1T-PtSe$_{2}$-monolayer-supported Mo2 cluster by r2SCAN+rVV10 (remark: this method missed its lab check; reactions weren't searched for, so a lower one may exist) → energy of a form that breaks surface bonds, relative to the lowest intact form -3.51 eV